A Cl atom (bonded to Si) of intact adsorbed SiH2Cl2 on bare Mo(110) (coverage 0.89 per nm²) was studied in r²SCAN+rVV10 (remark: at best metastable, as a reacted form is lower), where its bond length Cl-Si equals 2.06 Å and its height above the adsorbate-free surface's top heavy atom equals 3.8 Å.
Within r²SCAN+rVV10, a Cl atom (in ClHSi; bonded to Si, and to Ru of the surface) of reacted SiH3Cl (split into ClHSi (on O and Ru) and 2 × H (on Ru)) on Ru(0001), with a quarter layer of O in hcp hollows (2×2) (coverage 0.99 per nm²) (remark: other products may be lower) is found to have a bond length Cl-Si of 2.18 Å, a bond length Cl-Ru (to the surface) of 2.50 Å and a height above the adsorbate-free surface's top heavy atom of 1.3 Å.